Q: What does DFT-r2SCAN give for S at the coincidence interface of Cu(111) with bcc Ta(110) (one solute atom per 0.78 nm², matched at 14:10 surface cells, rotated by 10.2°, Ta strained by 3.1% and -2.7%) (remark: this method missed its lab check; an idealized interface, with no sites tried inside the Ta; the conductor would break within itself first)?
A: The Rice-Wang ΔW_sep per solute, solute retained on the cleaved Cu surface (< 0 embrittling) is -0.74 eV and the change in ideal work of separation per area, solute remaining on the Cu surface is -0.15 J m⁻².

Q: What does ωB97X-D3(BJ) give for gaseous Ru(CO)3(PMe3)⁻ (doublet, anion of: tricarbonyl(trimethylphosphine)ruthenium)?
A: The distance between the central Ru atom and a coordinating C atom is 1.900 Å, the d(Ru–P) is 2.206 Å, the narrowest C–Ru–C angle is 119 degrees, the maximum C-Ru-C angle is 120 degrees and the C–Ru–P angle is 93 degrees.

Task: estimate the r2SCAN+rVV10 result for the band of the Si-Si stretch of SiH3 bonded to Si (mixed with the Si-Si stretch of SiH2 bonded to two Si; motion of the slab's own bonds; one mode per cell) at the reacting site after the step Si2H6(g) → Si2H5* + H* (at an adatom and the nearest rest atom (bare Si and bare Si)) on clean Si(111)-2×2 with adatoms (1.5 nm² cell) (remark: not checked against measurements; this method's intensities are noisy on Si and Ge, and weak ones by twofold or more; the product may have lower forms).
Answer: I_IR per cell (E ⊥ surface) 0.6 km/mol

Task: estimate the optB88-vdW//rev-vdW-DF2 result for the surface reaction Ir(CO)3_ads → Ir(CO)2_ads + CO_ads over Ir(111) (remark: the same calculation in rev-vdW-DF2 missed its lab check).
Answer: forward activation barrier from the adsorbed reactant 0.05 eV